* hydroxyl-terminated wurtzite ZnO(0001) with bridging OH at a surface density of 5.6 nm⁻², surface Zn atom (bonded to 3 O, and to O of the adsorbate; 1.3 Å below the adsorbate-free surface's top heavy atom) beside intact adsorbed H2O, surface coverage 0.92 nm⁻²: r2SCAN ΔSCF on r2SCAN+rVV10 geometries (remark: the slab has an unscreened polarization field; the slab's own field lowers the top's lines by roughly 0.2 eV against the substrate's; a bond of the surface opens) Zn 2p3/2 CLS relative to the substrate component 0.37 eV, initial-state contribution to the Zn 2p3/2 core-level shift relative to the substrate peak 0.11 eV
* gaseous CoCl2Br, name: bromodichlorocobalt: binary-encounter-Bethe (BEB) theory on G0W0 levels//ωB97X-D3(BJ) (remark: not checked against measurements) total electron ionization cross section at 100 eV 13.2 Å², total electron ionization cross section at 200 eV 10.7 Å², total electron ionization cross section at 500 eV 6.45 Å², total electron ionization cross section at 1000 eV 3.98 Å²